DFT results

Q: What does r²SCAN give for V2MnO7 [R-3, #148]?
A: The formation energy per atom is -2.3 eV atom⁻¹.

Task: estimate the r²SCAN result for TiLi2TeO6 [Pnn2, #34].
Answer: formation energy per atom -2.2 eV atom⁻¹